Computed values

Rh4PdAl5 in P4/mmm, (1 1 0) face, thickness t = 4.2 Å / rev-vdW-DF2 (remark: doubtful: it includes the strain energy of another functional's geometry) / surface energy: 2.04 J/m²
ordered Ta0.5Nb0.5C in P31m, point defect Ta_{i}[0], 36-atom supercell, referenced to the pure elements / r²SCAN+SOC (remark: doubtful: it includes the strain energy of another functional's geometry) / formation energy: 0.87 eV
BaAg2Al2 in P4/nmm, (1 0 0) face, thickness t = 9.2 Å / SOGGA (remark: doubtful: it includes the strain energy of another functional's geometry) / surface energy: 0.88 J/m²
B2 RuAl in Pm-3m, Nb substituting for Al, 1 in 16 / MS-B86bl (remark: doubtful: it includes the strain energy of another functional's geometry) / substitution energy: -0.21 eV
GaAlPSb in P2/m, point defect V_{Ga}[0], 32-atom supercell, referenced to the pure elements / MACE-MPA-0 (machine-learned potential) / formation energy: 0.83 eV
ordered Ge0.75Si0.25 in R-3, point defect V_{Ge}[0], calculated in a cell of 64 atoms / hybrid DFT (HSE06) / density of states within about 0.4 eV of the Fermi level: 0.120 states/eV per atom
CuTiGe in I4/mmm, point defect Al_{Ge}, site fraction 1/18 / hybrid DFT (HSE06) / substitution energy: 0.94 eV
Sc6Au5Ga in Cmmm, (0 1 0) face, thickness t = 14.3 Å / r²SCAN+SOC / calculated band gap: 0.00 eV
AlB2-type BaGa2 in P6/mmm / hybrid DFT (HSE06) / density of states within about 0.2 eV of the Fermi level: 0.462 states/eV per atom / mean Fermi velocity: 4.088 10⁵ m/s
Hf3O in P6322, point defect F_{O}, site fraction 1/6 / SG4 / density of states within about 0.4 eV of the Fermi level: 0.546 states/eV per atom
RbHgBiBr6 in P312 / DFT-PBEsol / shear modulus (Hill average): 3.66 GPa / Young's modulus (Hill average): 9.86 GPa / elastic constant C11: 23.29 GPa / elastic constant C12: 13.77 GPa / elastic constant C13: 8.39 GPa
In5Bi in R32, (10-10) surface, 9.9 Å film / HSE12s (remark: doubtful: the cells may differ in a second way, such as a distortion that only some of them made, so their differences needn't come from the stated change) / work function: 3.91 eV